Relaxed structures from a DFT study of Mn on In's site at the P core of the perfect 60° dislocation in InP (F-43m)

They can include metastable forms and reference structures, such as a clean host or a free molecule. Learned potentials proposed many of the starting structures, and made any amorphous part.

The defect in the dipole's cell (In287MnP288, charge -2, net moment 4 μB), relaxed in r2SCAN:
576
Lattice="19.6787 -20.5315 -0.9592 23.5939 20.5315 0.4259 0 0 16.707" pbc="T T T"
P 25.773 -0.464 -0.331
P 23.933 -3.846 -0.06
In 19.04 -2.977 -0.067
P 16.699 -3.884 0.037
In 26.346 -2.984 -0.05
P 21.711 -7.257 0.125
P 29.09 -7.186 0.138
In 24.117 -6.407 0.092
P 31.579 -3.567 0.089
P 21.531 -17.533 0.202
In 23.997 -16.672 0.183
P 24.145 -14.098 0.219
In 26.592 -13.266 0.221
P 26.645 -10.674 0.191
In 21.779 -9.819 0.199
In 29.078 -9.8 0.216
In 16.9 -6.421 0.208
In 31.518 -6.218 0.189
In 16.813 -16.683 0.266
P 16.953 -14.127 0.336
In 19.349 -13.244 0.261
P 19.38 -10.687 0.261
P 11.426 -0.645 0.263
In 14.616 -9.851 0.398
P 14.544 -7.321 0.407
In 34.212 -2.902 0.389
P 12.239 -10.723 0.537
In 12.055 -3.091 0.472
In 9.819 -6.6 0.638
P 42.175 -0.468 0.561
P 35.074 -0.445 0.621
In 37.531 0.428 0.58
P 7.408 -7.329 0.766
P 9.785 -4.115 0.786
P 38.009 2.956 0.768
In 5.362 -2.929 0.924
In 35.847 7.29 0.896
In 33.423 4.031 0.969
P 33.433 6.546 1.016
P 6.046 -0.446 1.125
In 8.585 0.369 1.132
In 1.358 0.462 1.079
In 31.014 10.688 1.11
P 9.215 2.896 1.191
P 31.093 3.107 1.183
In 28.65 7.368 1.19
P 28.612 9.89 1.214
In 11.786 3.597 1.272
P 11.773 6.254 1.253
P 26.308 6.415 1.317
In 14.183 7.208 1.319
P 14.206 9.827 1.256
P 21.485 9.812 1.344
In 16.643 10.67 1.322
In 23.883 10.694 1.313
P 16.726 13.253 1.317
P 23.95 13.251 1.345
In 26.345 14.16 1.299
P 16.853 2.954 1.444
In 26.457 3.865 1.393
P 19.113 6.388 1.385
In 21.517 7.249 1.378
In 19.173 14.093 1.36
P 19.409 16.654 1.42
P 26.544 16.706 1.391
In 21.869 17.549 1.427
P 14.924 -0.56 1.468
P 24.105 2.96 1.481
In 19.258 3.821 1.477
In 17.259 0.401 1.636
P 22.146 -0.467 1.719
P 29.338 -0.419 1.743
In 24.509 0.424 1.71
P 20.275 -3.853 2.042
In 22.657 -2.991 2.003
P 27.677 -3.804 2.073
In 15.496 -3.006 2.113
In 30.121 -2.881 2.117
P 25.372 -7.247 2.192
In 20.483 -6.403 2.207
In 27.793 -6.377 2.211
P 17.947 -17.568 2.345
In 20.368 -16.663 2.297
P 20.528 -14.103 2.344
In 22.947 -13.239 2.308
P 22.992 -10.671 2.289
P 30.277 -10.722 2.318
In 25.414 -9.822 2.272
P 18.105 -7.279 2.296
P 32.728 -7.158 2.303
In 31.447 0.798 2.301
In 15.804 -13.24 2.436
In 18.187 -9.826 2.354
In 35.203 -6.392 2.444
P 15.805 -10.7 2.474
In 13.36 -6.485 2.516
P 13.222 -3.968 2.532
P 35.402 -3.819 2.484
In 11.046 -9.907 2.639
In 37.917 -2.991 2.551
P 11.011 -7.4 2.707
P 38.618 -0.494 2.664
In 41.058 0.43 2.656
In 34.161 0.639 2.756
In 6.286 -6.435 2.873
In 8.778 -3.167 2.913
In 36.942 3.907 2.875
P 6.374 -3.903 2.998
P 34.555 3.145 3.029
P 37.013 6.438 2.965
In 32.247 7.373 3.113
P 2.456 -0.426 3.183
In 4.93 0.462 3.207
P 5.486 2.995 3.245
In 29.919 4.086 3.221
P 32.217 9.888 3.181
P 9.532 -0.727 3.278
In 7.999 3.794 3.269
P 8.106 6.383 3.281
P 29.846 6.593 3.268
In 10.57 7.186 3.328
In 13.002 10.75 3.329
In 27.444 10.732 3.319
In 13.55 0.252 3.425
P 13.135 2.838 3.386
P 15.449 6.368 3.425
In 25.116 7.278 3.408
P 17.86 9.809 3.418
P 25.067 9.83 3.395
In 20.281 10.666 3.433
P 20.362 13.232 3.449
P 27.479 13.269 3.376
In 22.78 14.115 3.441
P 27.658 2.99 3.474
In 15.548 3.777 3.501
P 22.735 6.394 3.469
In 17.871 7.231 3.464
P 23.009 16.672 3.514
In 25.433 17.594 3.489
P 20.514 2.966 3.585
In 22.895 3.837 3.559
P 18.542 -0.459 3.768
P 25.711 -0.48 3.835
In 20.913 0.421 3.78
In 28.043 0.45 3.772
P 23.925 -3.854 4.117
In 19.048 -2.976 4.113
In 26.336 -2.988 4.125
P 16.708 -3.883 4.221
P 21.706 -7.262 4.303
P 29.092 -7.183 4.315
In 24.112 -6.412 4.269
P 31.586 -3.552 4.262
P 21.523 -17.532 4.385
In 16.811 -16.685 4.444
In 23.984 -16.661 4.378
P 24.142 -14.091 4.4
In 26.589 -13.259 4.407
In 19.347 -13.246 4.439
P 19.377 -10.688 4.439
P 26.644 -10.669 4.369
In 21.777 -9.823 4.378
In 29.079 -9.797 4.393
In 16.905 -6.42 4.387
In 31.519 -6.203 4.367
P 11.421 -0.635 4.423
P 16.951 -14.129 4.514
In 14.624 -9.849 4.578
P 14.551 -7.321 4.592
In 12.059 -3.087 4.639
In 34.231 -2.871 4.562
P 12.245 -10.711 4.71
In 9.825 -6.616 4.817
P 42.152 -0.466 4.754
P 35.098 -0.431 4.826
In 37.533 0.419 4.766
P 7.409 -7.331 4.944
P 38.012 2.949 4.945
P 9.799 -4.13 4.974
In 5.359 -2.93 5.105
In 33.435 4.076 5.139
In 35.858 7.304 5.067
P 33.442 6.584 5.184
P 6.038 -0.445 5.31
In 8.572 0.382 5.334
In 1.33 0.466 5.276
P 31.052 3.301 5.321
In 31.015 10.685 5.288
P 9.213 2.899 5.371
P 11.773 6.253 5.432
In 28.655 7.363 5.383
P 14.206 9.827 5.433
P 28.613 9.887 5.399
In 31.47 0.8 5.468
In 11.793 3.6 5.454
In 26.458 3.869 5.542
P 26.309 6.418 5.493
In 14.185 7.208 5.497
P 21.485 9.811 5.521
In 16.643 10.672 5.501
In 23.884 10.692 5.49
P 23.95 13.249 5.522
P 16.724 13.255 5.498
In 19.17 14.095 5.539
In 26.345 14.157 5.477
P 14.921 -0.559 5.645
P 16.854 2.954 5.623
P 19.114 6.387 5.562
In 21.518 7.248 5.553
P 19.401 16.657 5.602
P 26.543 16.704 5.568
In 21.86 17.549 5.609
P 24.108 2.96 5.659
In 19.26 3.82 5.655
In 17.258 0.401 5.813
P 22.151 -0.464 5.909
P 29.301 -0.397 5.891
In 24.517 0.424 5.904
P 20.276 -3.852 6.224
P 27.678 -3.798 6.245
In 22.658 -2.991 6.181
In 15.495 -3.005 6.292
In 30.113 -2.845 6.272
P 25.373 -7.246 6.369
In 20.483 -6.404 6.386
In 27.795 -6.371 6.384
P 17.943 -17.57 6.525
In 20.364 -16.665 6.482
P 20.527 -14.104 6.523
In 22.946 -13.239 6.493
P 22.992 -10.671 6.468
P 30.277 -10.722 6.494
In 18.184 -9.827 6.533
In 25.415 -9.821 6.452
P 18.104 -7.279 6.478
P 32.728 -7.156 6.477
In 15.796 -13.245 6.614
In 35.201 -6.382 6.623
P 15.803 -10.703 6.656
In 13.359 -6.477 6.693
P 13.217 -3.958 6.711
P 35.391 -3.808 6.67
In 37.908 -2.989 6.735
In 11.049 -9.914 6.817
P 11.015 -7.408 6.886
P 38.592 -0.49 6.868
In 41.038 0.428 6.856
In 33.871 0.638 6.854
In 36.913 3.895 7.038
In 6.286 -6.439 7.052
In 8.774 -3.173 7.092
P 37.005 6.43 7.138
P 6.371 -3.907 7.175
P 34.531 3.107 7.179
In 32.249 7.372 7.292
P 2.45 -0.428 7.361
In 4.921 0.46 7.4
P 5.484 2.993 7.425
In 29.905 4.059 7.428
P 32.217 9.885 7.361
P 9.518 -0.732 7.454
In 7.997 3.789 7.463
P 8.106 6.38 7.46
P 29.853 6.576 7.465
In 10.57 7.185 7.51
In 27.442 10.734 7.5
In 13.002 10.751 7.506
In 13.553 0.252 7.608
P 13.135 2.838 7.567
P 15.449 6.37 7.603
P 22.733 6.394 7.646
In 17.872 7.231 7.641
In 25.115 7.276 7.585
P 17.861 9.809 7.595
P 25.067 9.828 7.572
In 20.281 10.665 7.61
P 20.362 13.231 7.625
P 27.479 13.27 7.554
In 22.78 14.114 7.619
P 27.632 3.021 7.656
In 15.547 3.779 7.679
In 22.896 3.838 7.734
P 23.008 16.669 7.689
In 25.432 17.591 7.67
P 20.514 2.966 7.764
In 28.104 0.515 7.932
P 18.53 -0.458 7.951
P 25.771 -0.455 8.02
In 20.904 0.421 7.962
P 23.933 -3.844 8.294
In 19.042 -2.975 8.292
In 26.345 -2.974 8.294
In 24.117 -6.405 8.445
P 16.7 -3.878 8.405
P 31.571 -3.555 8.428
P 26.645 -10.675 8.547
P 21.711 -7.257 8.48
P 29.09 -7.184 8.488
In 31.515 -6.206 8.538
P 21.528 -17.534 8.564
In 16.797 -16.687 8.617
In 23.994 -16.672 8.57
P 24.144 -14.098 8.579
In 26.593 -13.267 8.592
In 19.344 -13.246 8.616
P 19.378 -10.688 8.616
In 21.778 -9.819 8.555
In 29.078 -9.798 8.569
In 16.9 -6.416 8.566
P 11.412 -0.624 8.591
P 16.947 -14.131 8.691
In 34.199 -2.864 8.741
In 14.618 -9.844 8.756
P 14.543 -7.313 8.774
In 12.05 -3.076 8.822
P 12.242 -10.715 8.891
P 42.163 -0.47 8.935
P 34.933 -0.372 8.944
In 37.423 0.435 8.925
In 9.825 -6.621 8.992
P 7.408 -7.333 9.123
P 9.798 -4.137 9.148
P 37.991 2.952 9.113
In 35.854 7.298 9.241
In 5.359 -2.933 9.288
In 33.454 4.053 9.285
P 33.44 6.563 9.359
P 6.037 -0.451 9.485
In 8.578 0.365 9.533
In 1.347 0.462 9.467
P 31.084 3.221 9.493
In 31.016 10.684 9.466
P 9.215 2.889 9.551
In 11.785 3.598 9.635
P 11.772 6.254 9.61
In 28.653 7.369 9.561
P 14.207 9.828 9.609
P 28.613 9.89 9.58
In 26.444 3.879 9.738
P 19.114 6.387 9.739
P 26.307 6.425 9.676
In 14.183 7.209 9.675
In 21.518 7.247 9.731
P 21.485 9.81 9.698
In 16.643 10.673 9.677
In 23.884 10.69 9.667
P 23.95 13.247 9.699
P 16.726 13.257 9.673
In 19.173 14.095 9.717
In 26.344 14.155 9.657
P 26.542 16.701 9.746
P 14.895 -0.547 9.842
P 16.851 2.956 9.802
P 24.102 2.96 9.84
In 19.259 3.82 9.833
P 19.405 16.655 9.778
In 21.865 17.546 9.788
In 17.24 0.403 9.995
P 22.159 -0.463 10.082
P 29.312 -0.416 10.072
In 24.527 0.426 10.069
In 31.416 0.865 10.334
P 20.278 -3.85 10.399
P 27.68 -3.797 10.42
In 22.66 -2.989 10.357
P 25.375 -7.243 10.545
In 15.48 -2.996 10.472
In 30.125 -2.883 10.461
P 22.993 -10.67 10.644
In 25.416 -9.82 10.627
P 32.729 -7.153 10.65
In 20.485 -6.402 10.561
In 27.797 -6.373 10.559
P 17.934 -17.571 10.696
In 20.359 -16.666 10.656
P 20.525 -14.105 10.698
In 22.946 -13.239 10.667
P 30.278 -10.718 10.669
In 18.187 -9.824 10.709
P 18.106 -7.277 10.652
In 15.801 -13.239 10.79
P 15.805 -10.699 10.83
In 35.201 -6.378 10.794
P 35.392 -3.8 10.833
In 13.348 -6.459 10.876
P 13.198 -3.937 10.903
In 37.909 -2.985 10.907
In 11.047 -9.907 10.997
P 38.551 -0.476 11.007
In 41.013 0.429 11.012
P 11.008 -7.399 11.07
In 34.036 0.667 11.131
In 6.28 -6.442 11.23
In 36.94 3.911 11.22
In 8.757 -3.18 11.259
P 37.009 6.441 11.316
P 6.357 -3.918 11.358
P 34.55 3.152 11.364
P 2.488 -0.431 11.542
In 32.26 7.367 11.467
P 32.218 9.882 11.538
In 4.99 0.434 11.624
P 5.506 2.982 11.607
In 29.919 4.062 11.593
P 8.113 6.365 11.638
P 29.862 6.57 11.635
P 9.393 -0.745 11.671
In 8.034 3.76 11.68
In 10.569 7.188 11.688
In 27.442 10.726 11.683
In 13.003 10.753 11.681
P 27.475 13.261 11.733
In 13.474 0.254 11.792
P 13.122 2.848 11.754
P 27.646 3.015 11.832
P 15.448 6.369 11.779
P 22.732 6.393 11.825
In 17.869 7.23 11.816
In 25.112 7.278 11.768
P 17.861 9.808 11.77
P 25.064 9.828 11.752
In 20.281 10.665 11.786
P 20.365 13.23 11.801
In 22.783 14.114 11.796
P 20.512 2.965 11.942
In 15.536 3.776 11.856
In 22.894 3.837 11.916
P 23.017 16.668 11.867
In 25.442 17.597 11.851
P 18.535 -0.458 12.12
In 20.91 0.421 12.135
In 28.083 0.502 12.128
P 25.761 -0.467 12.196
P 23.933 -3.846 12.471
In 19.041 -2.975 12.466
In 26.347 -2.985 12.476
In 24.118 -6.406 12.622
P 16.701 -3.88 12.574
P 31.578 -3.562 12.616
P 21.527 -17.536 12.734
In 23.996 -16.67 12.73
P 26.646 -10.672 12.721
In 21.779 -9.819 12.73
In 29.079 -9.798 12.745
P 21.712 -7.257 12.656
P 29.091 -7.183 12.666
In 16.9 -6.417 12.74
In 31.519 -6.216 12.717
In 16.806 -16.685 12.796
P 24.146 -14.096 12.752
In 26.597 -13.265 12.758
In 19.346 -13.245 12.792
P 19.379 -10.687 12.792
P 11.291 -0.596 12.771
P 16.949 -14.128 12.867
In 14.618 -9.847 12.929
P 14.545 -7.317 12.942
In 34.212 -2.886 12.92
In 12.009 -3.04 13.007
P 12.241 -10.717 13.068
P 42.156 -0.466 13.088
In 37.484 0.433 13.119
In 9.818 -6.604 13.177
P 35.016 -0.413 13.178
P 7.406 -7.336 13.3
P 9.77 -4.121 13.34
P 38 2.956 13.298
In 35.854 7.297 13.422
In 5.371 -2.879 13.462
In 33.446 4.053 13.482
P 33.439 6.562 13.542
In 1.343 0.458 13.622
In 31.015 10.681 13.644
P 6.22 -0.465 13.651
Mn 8.724 0.356 13.711
P 9.251 2.802 13.729
P 31.084 3.194 13.668
In 28.665 7.343 13.746
In 11.745 3.615 13.808
P 11.781 6.268 13.786
P 14.21 9.834 13.784
P 28.617 9.87 13.758
In 23.882 10.694 13.845
P 16.727 13.259 13.844
In 26.348 14.166 13.831
In 26.458 3.873 13.921
P 19.111 6.387 13.915
P 26.311 6.419 13.853
In 14.187 7.216 13.85
In 21.515 7.249 13.908
P 21.484 9.811 13.875
In 16.645 10.676 13.851
P 23.954 13.25 13.877
In 19.174 14.096 13.889
P 19.406 16.658 13.948
P 26.561 16.708 13.922
P 14.897 -0.556 13.989
P 16.847 2.954 13.976
P 24.111 2.959 14.016
In 19.254 3.819 14.009
In 21.867 17.548 13.96
In 17.237 0.4 14.158
P 22.164 -0.462 14.257
P 29.324 -0.416 14.258
In 24.532 0.425 14.255
In 22.66 -2.989 14.534
In 31.444 0.839 14.542
P 20.278 -3.85 14.574
P 27.681 -3.799 14.602
In 15.478 -3.001 14.64
In 30.125 -2.887 14.647
P 25.375 -7.244 14.722
In 20.485 -6.401 14.737
In 27.798 -6.376 14.739
In 20.366 -16.664 14.827
In 22.949 -13.238 14.839
P 22.994 -10.669 14.82
P 30.277 -10.718 14.848
In 25.416 -9.82 14.802
P 18.106 -7.278 14.827
P 32.729 -7.158 14.831
P 17.944 -17.568 14.873
P 20.528 -14.103 14.873
In 18.187 -9.825 14.884
In 15.802 -13.239 14.967
P 15.805 -10.699 15.005
In 13.35 -6.472 15.041
In 35.204 -6.39 14.971
P 35.399 -3.816 15.013
P 13.199 -3.953 15.052
In 37.917 -2.993 15.084
In 11.044 -9.912 15.174
P 11.008 -7.405 15.244
P 38.603 -0.492 15.187
In 41.049 0.43 15.187
In 34.068 0.669 15.321
In 6.291 -6.421 15.403
In 8.77 -3.087 15.447
In 36.942 3.914 15.404
P 6.381 -3.892 15.525
P 37.01 6.442 15.497
P 34.552 3.155 15.554
P 2.488 -0.431 15.699
In 4.994 0.43 15.676
In 32.256 7.361 15.652
P 32.216 9.875 15.716
P 9.576 -0.662 15.768
P 5.506 2.98 15.769
In 8.031 3.767 15.761
In 29.946 4.011 15.811
P 8.112 6.37 15.809
P 29.87 6.531 15.819
In 27.442 10.742 15.847
P 13.128 2.844 15.91
In 10.568 7.189 15.858
In 25.112 7.278 15.942
P 17.861 9.81 15.946
P 25.067 9.83 15.926
In 13.004 10.749 15.858
P 27.484 13.276 15.906
In 13.538 0.255 15.963
P 27.652 3.003 16.014
In 15.537 3.778 16.031
P 15.45 6.37 15.955
P 22.731 6.394 15.999
In 17.87 7.232 15.994
In 20.28 10.667 15.963
P 20.364 13.232 15.976
In 22.781 14.116 15.97
P 23.016 16.671 16.04
In 25.441 17.597 16.014
P 20.512 2.966 16.114
In 22.894 3.838 16.089
P 18.529 -0.46 16.289
In 20.901 0.42 16.304
In 28.107 0.492 16.332
